With rev-vdW-DF2//r2SCAN+rVV10, we obtain for the removal of one surface atom as Ru(g) on Cl-covered RuAl(110) at a coverage of 1.0 Cl atoms/nm², starting from the clean surface (1.00 nm² cell) (remark: not checked against measurements; an upper bound; r2SCAN+rVV10's magnetism here may be an artefact) a removal energy of the most easily removed site found, with surface species providing any ligands of 7.48 eV.

Calculations on the removal of one surface atom as CF4(g) on OH-terminated 4H-SiC(0001) (one OH per surface Si) with 12.2 OH/nm² replaced by F (0.98 nm² cell) with r2SCAN+rVV10 (remark: not checked against measurements; a rebuilt layer, which a real surface needn't reach; an upper bound; on the hexagonally stacked one of this polytype's two terraces; the starting surface has a lower form) yield a removal energy of the most easily removed site found, with surface species providing any ligands of 15.30 eV.

Calculations on the removal of one surface atom as H2O(g) on initially bare m-ZrO2(-111) after adsorption of 6.8 HCl/nm² (1.33 nm² cell) with RPBE//r2SCAN+rVV10 (remark: not checked against measurements; a rebuilt layer, which a real surface needn't reach; an upper bound) yield a removal energy of the most easily removed site found, with surface species providing any ligands of 0.70 eV.

Calculations on the removal of one surface atom as AlF(g) on initially bare Al(111), after adsorbing 4.8 F per nm² (0.83 nm² cell) with r2SCAN+rVV10 (remark: not checked against measurements; a rebuilt layer, which a real surface needn't reach; an upper bound) yield a removal energy of the most easily removed site found, with surface species providing any ligands of 2.98 eV.

Calculations on the removal of one surface atom as GaF3(g) on hydroxylated β-Ga2O3(010) slab with initial terminal and bridging OH densities of 5.8 and 5.8 nm⁻², respectively, and F in place of 8.7 OH per nm² (1.37 nm² cell) with r2SCAN+rVV10 (remark: not checked against measurements; a rebuilt layer, which a real surface needn't reach; an upper bound) yield a removal energy of the most easily removed site found, with surface species providing any ligands of 5.25 eV.

With RPBE//r2SCAN+rVV10, we obtain for the removal of one surface atom as H2O(g) on hydroxyl-terminated m-HfO2 (-111), 2.3 terminal plus 2.3 bridging OH per nm², at a HF coverage of 3.1 per nm² (1.31 nm² cell) (remark: not checked against measurements; an upper bound) a removal energy of the most easily removed site found, with surface species providing any ligands of 0.42 eV.

Calculations on the removal of one surface atom as SiCl4(g) on Si(111), each top Si atom capped by one Cl, after adsorption of 6.9 Cl nm⁻² (1.15 nm² cell) with rev-vdW-DF2//r2SCAN+rVV10 (remark: not checked against measurements; a rebuilt layer, which a real surface needn't reach; an upper bound) yield a removal energy of the most easily removed site found, with surface species providing any ligands of 0.84 eV.

Calculations on the removal of one surface atom as WCl4(g) on clean W(110) surface after uptake of 10.6 Cl atoms/nm² (0.85 nm² cell) with RPBE//r2SCAN+rVV10 (remark: not checked against measurements; an upper bound) yield a removal energy of the most easily removed site found, with surface species providing any ligands of 3.28 eV.

Calculations on the removal of one surface atom as GeF(g) on F/Ge(100), coverage 1.6 F nm⁻², adsorbed on the clean p(2×2) buckled-dimer reconstruction (1.28 nm² cell) with rev-vdW-DF2//r2SCAN+rVV10 (remark: not checked against measurements; an upper bound) yield a removal energy of the most easily removed site found, with surface species providing any ligands of 3.55 eV.

Calculations on the removal of one surface atom as Ru(g) on clean Ru(0001) surface after uptake of 11.9 O atoms/nm² (0.76 nm² cell) with RPBE//r2SCAN+rVV10 (remark: not checked against measurements; an upper bound) yield a removal energy of the most easily removed site found, with surface species providing any ligands of 7.25 eV.

With HSE06//r2SCAN+rVV10, we obtain for the removal of one surface atom as GaBr3(g) on originally adsorbate-free amorphous InGaZnO4 following an uptake of 6.0 HBr per nm² (1.16 nm² cell) (remark: not checked against measurements; a rebuilt layer, which a real surface needn't reach; an upper bound; one patch of a glass that a learned potential made) a removal energy of the most easily removed site found, with surface species providing any ligands of 2.66 eV.

Calculations on the removal of one surface atom as TiF(g) on F-covered TiN(100) at a coverage of 22.4 F atoms/nm², starting from the clean surface (0.71 nm² cell) with RPBE//r2SCAN+rVV10 (remark: not checked against measurements; a rebuilt layer, which a real surface needn't reach; an upper bound; the slab may be too thin) yield a removal energy of the most easily removed site found, with surface species providing any ligands of 7.14 eV.

Calculations on the removal of one surface atom as InCl(g) on Cl-covered InP(110) at a coverage of 12.2 Cl atoms/nm², starting from the clean surface (1.47 nm² cell) with r2SCAN+rVV10 (remark: not checked against measurements; a rebuilt layer, which a real surface needn't reach; an upper bound) yield a removal energy of the most easily removed site found, with surface species providing any ligands of 2.54 eV.

Calculations on the removal of one surface atom as H2O(g) on (0001) surface of α-Al2O3 with 5.1 HF per nm² adsorbed on the clean surface (1.37 nm² cell) with rev-vdW-DF2//r2SCAN+rVV10 (remark: not checked against measurements; a rebuilt layer, which a real surface needn't reach; an upper bound) yield a removal energy of the most easily removed site found, with surface species providing any ligands of 2.50 eV.

Calculations on the removal of one surface atom as H2O(g) on initially bare (100)-oriented MgO after a surface uptake of 11.4 × 10¹⁴ HBr/cm² (1.41 nm² cell) with r2SCAN+rVV10 (remark: not checked against measurements; a rebuilt layer, which a real surface needn't reach; an upper bound) yield a removal energy of the most easily removed site found, with surface species providing any ligands of 0.98 eV.

Calculations on the removal of one surface atom as ZnBr2(g) on HBr-modified wurtzite ZnO(10-10) (3.0 molecules/nm² adsorbed on the clean surface) (1.34 nm² cell) with HSE06//r2SCAN+rVV10 (remark: not checked against measurements; an upper bound) yield a removal energy of the most easily removed site found, with surface species providing any ligands of 3.21 eV.

Calculations on the removal of one surface atom as CF(g) on F-adsorbed diamond(100) (θ = 2.0 F/nm², clean starting surface: 2×1, symmetric dimers) (1.01 nm² cell) with rev-vdW-DF2//r2SCAN+rVV10 (remark: not checked against measurements; an upper bound; its electronic state is in doubt; r2SCAN+rVV10's magnetism here may be an artefact) yield a removal energy of the most easily removed site found, with surface species providing any ligands of 8.53 eV.

Calculations on the removal of one surface atom as Ag(g) on clean Ag(111) surface after uptake of 6.9 Cl atoms/nm² (0.86 nm² cell) with rev-vdW-DF2//r2SCAN+rVV10 (remark: not checked against measurements; an upper bound) yield a removal energy of the most easily removed site found, with surface species providing any ligands of 2.79 eV.

With RPBE//r2SCAN+rVV10, we obtain for the removal of one surface atom as GaCl3(g) on initially clean (10-10) surface of GaN after 4.1 N per nm² have each been replaced by 3 Cl (0.99 nm² cell) (remark: not checked against measurements; a rebuilt layer, which a real surface needn't reach; an upper bound) a removal energy of the most easily removed site found, with surface species providing any ligands of -0.07 eV.

With rev-vdW-DF2//r2SCAN+rVV10, we obtain for the removal of one surface atom as SiCl3(g) on Si0.5Ge0.5(100)-(2×1), each dimer atom carrying one H, after 3.3 HCl per nm² have adsorbed (1.23 nm² cell) (remark: not checked against measurements; a rebuilt layer, which a real surface needn't reach; an upper bound; one random arrangement of the alloy) a removal energy of the most easily removed site found, with surface species providing any ligands of 2.88 eV.

Calculations on the removal of one surface atom as AlCl3(g) on AlN(10-10), with one OH on each top Al and one H on each top N, after replacing 4.3 OH per nm² by Cl (0.93 nm² cell) with RPBE//r2SCAN+rVV10 (remark: not checked against measurements; an upper bound; the starting surface has a lower form) yield a removal energy of the most easily removed site found, with surface species providing any ligands of 4.62 eV.

Calculations on the removal of one surface atom as InCl3(g) on Cl-substituted bixbyite In2O3(111) (initially bare, 6.8 O nm⁻² replaced, 2 Cl for each) (1.78 nm² cell) with RPBE//r2SCAN+rVV10 (remark: not checked against measurements; a rebuilt layer, which a real surface needn't reach; an upper bound) yield a removal energy of the most easily removed site found, with surface species providing any ligands of 0.25 eV.

Calculations on the removal of one surface atom as TiF4(g) on anatase TiO2 (001), hydroxylated with 4.7 terminal OH per nm², at a HF coverage of 4.7 per nm² (1.28 nm² cell) with r2SCAN+rVV10 (remark: not checked against measurements; a rebuilt layer, which a real surface needn't reach; an upper bound) yield a removal energy of the most easily removed site found, with surface species providing any ligands of 3.95 eV.

Calculations on the removal of one surface atom as PdCl2(g) on initially bare Pd(110), after adsorbing 14.0 Cl per nm² (0.86 nm² cell) with rev-vdW-DF2//r2SCAN+rVV10 (remark: not checked against measurements; a rebuilt layer, which a real surface needn't reach; an upper bound; its electronic state is in doubt; r2SCAN+rVV10's magnetism here may be an artefact) yield a removal energy of the most easily removed site found, with surface species providing any ligands of 3.70 eV.

With rev-vdW-DF2//r2SCAN+rVV10, we obtain for the removal of one surface atom as IrF(g) on initially bare Ir(111), after adsorbing 1.3 F per nm² (0.76 nm² cell) (remark: not checked against measurements; an upper bound) a removal energy of the most easily removed site found, with surface species providing any ligands of 8.56 eV.

With rev-vdW-DF2//r2SCAN+rVV10, we obtain for the removal of one surface atom as Mo(g) on initially bare Mo(100), after adsorbing 7.6 N per nm² (0.79 nm² cell) (remark: not checked against measurements; an upper bound; r2SCAN+rVV10's magnetism here may be an artefact) a removal energy of the most easily removed site found, with surface species providing any ligands of 7.07 eV.

With HSE06//r2SCAN+rVV10, we obtain for the removal of one surface atom as H2O(g) on hydroxylated rutile SnO2(110), with 4.7 terminal OH and 4.7 bridging OH per nm², after adsorbing 3.1 HCl per nm² (1.29 nm² cell) (remark: not checked against measurements; an upper bound; sensitive to the slab's thickness) a removal energy of the most easily removed site found, with surface species providing any ligands of 0.65 eV.